First-principles data

Crystal  Symmetry  Functional  Result
lithium barium arsenide (LiBa$_{2}$As$_{2}$)  C2/m, #12  r²SCAN+rVV10  electron effective mass m$_{n}$* (density of states) 1.0 mₑ; conduction band effective density of states N$_{c}$ at 300 K 2.6e+19 per cm³; energy separation to the next conduction band 0.34 eV; effective mass of a hole (m*$_{h}$) 0.71 mₑ; density of states effective mass of holes 1.0 mₑ; VB effective density of states at 300 K 2.6e+19 per cm³
lithium calcium gallium nitride (LiCaGaN$_{2}$)  P2$_{1}$/c, #14  r²SCAN  electron effective mass m$_{n}$* (density of states) 0.30 mₑ; conduction band effective density of states N$_{c}$ at 300 K 4e+18 per cm³; energy separation to the next conduction band 0.30 eV; effective mass of a hole (m*$_{h}$) 1.1 mₑ; density of states effective mass of holes 1.6 mₑ; VB effective density of states at 300 K 5.3e+19 per cm³
francium lithium actinium bromide (Fr$_{2}$LiAcBr$_{6}$)  Fm$\bar{3}$m, #225  r²SCAN+rVV10  electron effective mass m$_{n}$* (density of states) 0.32 mₑ; conduction band effective density of states N$_{c}$ at 300 K 4.5e+18 per cm³; energy separation to the next conduction band 0.25 eV; effective mass of a hole (m*$_{h}$) 1.9 mₑ; density of states effective mass of holes 7.6 mₑ; VB effective density of states at 300 K 5.3e+20 per cm³
CsK2AsF6  P21/c  r²SCAN  electron effective mass m$_{n}$* (density of states) 4.3 mₑ; conduction band effective density of states N$_{c}$ at 300 K 2.3e+20 per cm³; energy separation to the next conduction band 0.00 eV; effective mass of a hole (m*$_{h}$) 7.8 mₑ; density of states effective mass of holes 13 mₑ; VB effective density of states at 300 K 1.2e+21 per cm³
Cu$_{2}$ZrTeSe$_{2}$  C2/m, #12  r²SCAN  electron effective mass m$_{n}$* (density of states) 0.81 mₑ; conduction band effective density of states N$_{c}$ at 300 K 1.8e+19 per cm³; energy separation to the next conduction band 0.52 eV; effective mass of a hole (m*$_{h}$) 0.47 mₑ; density of states effective mass of holes 0.63 mₑ; VB effective density of states at 300 K 1.2e+19 per cm³
rubidium cadmium indium phosphide (RbCdInP$_{2}$)  C2/m, #12  r²SCAN+rVV10  electron effective mass m$_{n}$* (density of states) 0.18 mₑ; conduction band effective density of states N$_{c}$ at 300 K 1.8e+18 per cm³; energy separation to the next conduction band 0.86 eV; effective mass of a hole (m*$_{h}$) 0.72 mₑ; density of states effective mass of holes 1.9 mₑ; VB effective density of states at 300 K 6.5e+19 per cm³
cesium lithium scandium iodide (Cs$_{2}$LiScI$_{6}$)  P$\bar{3}$m1, #164  r²SCAN+rVV10  electron effective mass m$_{n}$* (density of states) 2.4 mₑ; conduction band effective density of states N$_{c}$ at 300 K 9.2e+19 per cm³; energy separation to the next conduction band 0.07 eV; effective mass of a hole (m*$_{h}$) 1.0 mₑ; density of states effective mass of holes 0.99 mₑ; VB effective density of states at 300 K 2.5e+19 per cm³
potassium lithium vanadium selenide (K$_{2}$LiVSe$_{4}$)  Fddd, #70  r²SCAN+rVV10  electron effective mass m$_{n}$* (density of states) 2.2 mₑ; conduction band effective density of states N$_{c}$ at 300 K 8e+19 per cm³; energy separation to the next conduction band 0.02 eV; effective mass of a hole (m*$_{h}$) 1.5 mₑ; density of states effective mass of holes 3.2 mₑ; VB effective density of states at 300 K 1.5e+20 per cm³
CuZnCoF6  C2/c  r²SCAN+U  electron effective mass m$_{n}$* (density of states) 12 mₑ; conduction band effective density of states N$_{c}$ at 300 K 1.1e+21 per cm³; energy separation to the next conduction band of the same spin 0.00 eV; effective mass of a hole (m*$_{h}$) 20 mₑ; density of states effective mass of holes 15 mₑ; VB effective density of states at 300 K 1.5e+21 per cm³
Tl3WBr2Cl6  #2  r²SCAN+U+rVV10  electron effective mass m$_{n}$* (density of states) 0.94 mₑ; conduction band effective density of states N$_{c}$ at 300 K 2.3e+19 per cm³; energy separation to the next conduction band of the same spin 0.08 eV; energy separation to the opposite-spin conduction band minimum 0.71 eV; effective mass of a hole (m*$_{h}$) 0.94 mₑ; density of states effective mass of holes 1.0 mₑ
Sr$_{4}$SbPO  I4mm, #107  r²SCAN+rVV10  electron effective mass m$_{n}$* (density of states) 0.34 mₑ; conduction band effective density of states N$_{c}$ at 300 K 5.1e+18 per cm³; energy separation to the next conduction band 0.48 eV; effective mass of a hole (m*$_{h}$) 0.51 mₑ; density of states effective mass of holes 2.2 mₑ; VB effective density of states at 300 K 8.2e+19 per cm³
AuScSe2  R-3m  r²SCAN+rVV10  electron effective mass m$_{n}$* (density of states) 0.71 mₑ; conduction band effective density of states N$_{c}$ at 300 K 1.5e+19 per cm³; energy separation to the next conduction band 0.87 eV; effective mass of a hole (m*$_{h}$) 0.42 mₑ; density of states effective mass of holes 0.65 mₑ; VB effective density of states at 300 K 1.3e+19 per cm³
thallium barium protactinium fluoride (Tl$_{2}$BaPaF$_{8}$)  I$\bar{4}$m2, #119  r²SCAN  electron effective mass m$_{n}$* (density of states) 13 mₑ; conduction band effective density of states N$_{c}$ at 300 K 1.2e+21 per cm³; energy separation to the next conduction band of the same spin 0.00 eV; energy separation to the opposite-spin conduction band minimum 0.47 eV; density of states effective mass of holes 29 mₑ; VB effective density of states at 300 K 3.8e+21 per cm³
cesium uranium fluoride (CsUF$_{5}$)  Imma, #74  r²SCAN+U  electron effective mass m$_{n}$* (density of states) 37 mₑ; conduction band effective density of states N$_{c}$ at 300 K 5.6e+21 per cm³; energy separation to the next conduction band of the same spin 0.22 eV; density of states effective mass of holes 35 mₑ; VB effective density of states at 300 K 5.2e+21 per cm³; ΔE to next VB (same spin) 0.21 eV
EuLuCuS3  Cmcm  r²SCAN  electron effective mass m$_{n}$* (density of states) 0.98 mₑ; conduction band effective density of states N$_{c}$ at 300 K 2.4e+19 per cm³; energy separation to the next conduction band of the same spin 0.27 eV; energy separation to the opposite-spin conduction band minimum 0.01 eV; density of states effective mass of holes 36 mₑ; VB effective density of states at 300 K 5.3e+21 per cm³
Sr5Bi2O2  P4/mmm  r²SCAN+rVV10  electron effective mass m$_{n}$* (density of states) 0.33 mₑ; conduction band effective density of states N$_{c}$ at 300 K 4.8e+18 per cm³; energy separation to the next conduction band 0.49 eV; effective mass of a hole (m*$_{h}$) 0.30 mₑ; density of states effective mass of holes 0.64 mₑ; VB effective density of states at 300 K 1.3e+19 per cm³